Calculated properties

amorphous Si<sub>2</sub>N<sub>2</sub>O with surface concentrations [NH<sub>2</sub>] = 1.7 nm⁻², [OH] = 3.4 nm⁻² and [NH] = 3.4 nm⁻², etch step (*O)SiF3 + HF(g) → *OH + SiF4(g) (HF breaking the last Si-O back bond, with a neighbouring group of the surface as the proton's relay; once the site has reacted with 2 HF; the site also has a dative bond to *NH2), Si site (starting bonds F 1.64, F 1.64, F 1.67, N 1.74, O 1.77 Å) whose 1.77 Å bond is broken, cell area 1.18 nm² by r2SCAN+rVV10 (remark: its edge-sharing tetrahedra may be unusually reactive; one patch of a glass that a learned potential made; one site of one small amorphous model; other bonds change too; the reference surface relaxed to a lower form; the surface is metastable, as it has a lower form) -> zero-point correction to the reaction energy (from the separated reactants to the separated products) 0.01 eV
otherwise clean Ge (001)-2×1 surface with −3.0% in-plane lattice strain, reaction SiH2Cl* → SiH2* + Cl* (decomposition of an adsorbed fragment; the group's Cl moves to a surface Ge atom that is three or more bonds from its site, and its Si atom bonds to a surface Ge atom that is two bonds from its site) at the two atoms of one dimer (Ge-SiH2Cl and Ge-Cl), surface cell area 2.41 nm² by r2SCAN+rVV10 (remark: a state with two lone dangling bonds may have a lower, spin-polarized form; other bonds change too; the reference surface relaxed to a lower form) -> zero-point correction to the reaction energy -0.01 eV
clean Si<sub>0.75</sub>Ge<sub>0.25</sub>(001)-(2×1), coherently strained to the Si lattice constant (−1.0%), reaction Sn (adatom) + Si (top layer) → Sn (top layer) + Si (adatom) (an adatom's exchange into the top layer), surface cell area 2.36 nm² by r2SCAN+rVV10 (remark: one random arrangement of the alloy) -> zero-point correction to the reaction energy -0.01 eV
a-Si<sub>4</sub>O<sub>5</sub>N<sub>2</sub>, reaction Si-N + H2 → Si-H + H-N of one molecule with one Si-N bond, one typical 1.73 Å Si–N bond, bonded neighbours: 2 O and 2 N for the target Si, 3 Si for the outgoing N, whose back-bonds lie at 131° and 131° to the bond by r2SCAN+rVV10 (remark: a learned potential made the glass; the attacked bond doesn't fully break) -> zero-point correction to the reaction energy (from the free gas and the empty glass) 0.28 eV
clean InN(11-20), reaction GaCl3(g) → GaCl2* + Cl* (dissociative adsorption; GaCl2 goes to the In atom and Cl to the N atom) at two bonded surface atoms (bare In and bare N), 1.40 nm² cell by r2SCAN+rVV10 (remark: other bonds change too) -> zero-point correction to the reaction energy (from the separated reactants to the product) 0.02 eV
bare Rh(111), reaction Me* → CH2* + H* (ligand's decomposition on a metal; following CH4 → Me* + H), 0.99 nm² cell by r2SCAN+rVV10 (remark: r2SCAN+rVV10's magnetism here may be an artefact; the initial surface has a lower form) -> zero-point correction to the reaction energy -0.19 eV
clean AlN(0001) surface with aluminum adatoms in a (2×2) arrangement, reaction HCl(g) → Cl* + H* (dissociative adsorption; Cl goes to the Al rest atom and H to the Al adatom) at an adatom and the nearest rest atom (bare Al and bare Al), surface cell area 1.00 nm² by r2SCAN+rVV10 -> zero-point correction to the reaction energy (from the separated reactants to the product) 0.07 eV
otherwise clean Si(001)-2×1, strained by +1.5% in its plane, reaction SiH2Cl* → SiHCl* + H* (decomposition of an adsorbed fragment; the group's H moves to a surface Si atom that is two bonds from its site) at the two atoms of one dimer (Si-SiH2Cl and Si-Cl), 2.44 nm² cell by r2SCAN+rVV10 (remark: a bare dimer is flat rather than buckled in some state; a ligand bridges two atoms, which the equation doesn't show; a state may be no true minimum; its electronic state is in doubt; on this stretched face a flat dimer may be lower; the reference surface relaxed to a lower form) -> zero-point correction to the reaction energy -0.04 eV
Ru(10-10) bearing 1.1 terrace Br per nm², etch step *RuBr + *Br → RuBr2(g) (the Ru is an adatom, and takes Br from the terrace), surface unit cell of 0.92 nm² by r2SCAN+rVV10 (remark: its electronic state is in doubt; r2SCAN+rVV10's magnetism here may be an artefact; the open-shell product is less sure) -> zero-point correction to the reaction energy (to the separated products) -0.03 eV
amorphous Y2O3, reaction Y-O + HBr → Y-Br + H-O of one molecule with one Y-O bond, at one 2.2 Å bond picked as typical, with the attacked Y bonded to 6 O, and the leaving O to 4 Y at angles of 104°, 106° and 134° to the bond by r2SCAN+rVV10 (remark: a learned potential made the glass; other bonds change too; the molecule falls apart with no barrier; the attacked bond doesn't fully break) -> zero-point correction to the reaction energy (from the free gas and the empty glass) 0.17 eV
pristine (001) facet of monoclinic-phase ZrO<sub>2</sub>, etch step *ZrF3 + HF(g) → *ZrF3-F + H (on 1 F) (HF splitting its H-F bond; once the site has reacted with 3 HF), 1.07 nm² supercell by r2SCAN+rVV10 (remark: other bonds change too; the product isn't quite the equation's; the surface is metastable, as it has a lower form) -> zero-point correction to the reaction energy (from the separated reactants to the product) 0.08 eV
F-terminated α-Al<sub>2</sub>O<sub>3</sub>(0001) (15.3 F/nm²), ligand transfer F* + Si(CH3)3(OCH3) → OCH3* + SiF(CH3)3, which hands OCH3 to a top Al atom (originally bonded to 3 O and 3 F), surface unit cell of 1.37 nm² by r2SCAN+rVV10 (remark: a surface atom is also pulled from its site; the product has a lower form) -> zero-point correction to the reaction energy (from the separated reactants to the separated products) -0.02 eV
clean (110) surface of InAs, etch step (*As)(*AsH)(*F)InF2 → the surface without it + InF3(g) (InF3 leaving; once the site has reacted with 3 HF), surface unit cell of 1.57 nm² by r2SCAN+rVV10 -> zero-point correction to the reaction energy (to the separated products) -0.03 eV
diamond(111) that is otherwise H-covered, reaction Br* + H* → HBr(g) (recombinative desorption) at two neighbouring top atoms (C-Br and C-H), 0.88 nm² surface cell by r2SCAN+rVV10 (remark: a structure isn't fully relaxed) -> zero-point correction to the reaction energy (to the separated products) -0.21 eV
bare Al(111), reaction WF5* → WF4* + F* (further dissociation; following WF6 → WF5* + F*; the grafted W is bonded to four Al of the surface), 1.10 nm² cell by r2SCAN+rVV10 (remark: the initial surface has a lower form; the starting surface has a lower form) -> zero-point correction to the reaction energy -0.02 eV
amorphous ZnSnO3, reaction Zn-O + HF → Zn-F + H-O of one molecule with one Zn-O bond, at one 1.93 Å bond picked as typical, with the attacked Zn bonded to 4 O, and the leaving O to 3 Zn and 1 Sn at angles of 110°, 119° and 126° to the bond by r2SCAN+rVV10 (remark: a learned potential made the glass; other bonds change too; the molecule falls apart with no barrier; the attacked bond doesn't fully break) -> zero-point correction to the reaction energy (from the free gas and the empty glass) 0.13 eV